Task: estimate the PET-OMat-S (machine-learned potential) result for Ru2Cu2Co (Immm).
Answer: polycrystalline shear modulus in the Voigt-Reuss-Hill approximation 80.07 GPa, Young's modulus (Voigt–Reuss–Hill average) 211.2 GPa, VRH Poisson's ratio 0.319, polycrystalline longitudinal elastic wave velocity v_l 5.410 km s⁻¹, speed of sound (shear waves, polycrystal) 2.788 km s⁻¹ and Debye characteristic temperature from elastic data 400.3 K

Task: estimate the PET-OMat-S (machine-learned potential) result for Rh3Al5 (P-6m2).
Answer: polycrystalline shear modulus in the Voigt-Reuss-Hill approximation 25.90 GPa, Young's modulus (Voigt–Reuss–Hill average) 72.62 GPa, elastic stiffness coefficient c11 173.9 GPa, elastic stiffness coefficient c12 72.36 GPa, elastic stiffness coefficient c13 103.2 GPa and elastic stiffness coefficient c33 237.4 GPa

Task: estimate the PET-OMAD-S (machine-learned potential) result for MgCa2NAs (P4/mmm).
Answer: polycrystalline shear modulus in the Voigt-Reuss-Hill approximation 58.87 GPa, Young's modulus (Voigt–Reuss–Hill average) 139.2 GPa, elastic stiffness coefficient c11 155.2 GPa, elastic stiffness coefficient c12 15.32 GPa, elastic stiffness coefficient c13 39.13 GPa and elastic stiffness coefficient c33 161.7 GPa

Task: estimate the PBEsol result for W2BiAuO8 (P-1).
Answer: polycrystalline shear modulus in the Voigt-Reuss-Hill approximation 39.92 GPa, Young's modulus (Voigt–Reuss–Hill average) 104.9 GPa, VRH Poisson's ratio 0.314, polycrystalline longitudinal elastic wave velocity v_l 4.045 km s⁻¹ and speed of sound (shear waves, polycrystal) 2.107 km s⁻¹